| Crystal | Space group | Case | Theory | Remark | Specific surface energy [J/m²] |
|---|---|---|---|---|---|
| NiSi | Pmmn | (001)-oriented surface, 18.7 Å slab | DFT-PBEsol | - | 2.10 |
| Sn3SeTe2 | C2/m | (010) surface, 6.6 Å film | TPSS | doubtful: it includes the strain energy of another functional's geometry | 0.43 |
| TaNbC2 | P-6m2 | (11-20)-oriented surface, 3.7 Å slab | DFT-PBEsol | - | 2.38 |
| TiIrO4 | I-4m2 | (100) surface, 5.8 Å film | SevenNet-0 (machine-learned potential) | - | 0.71 |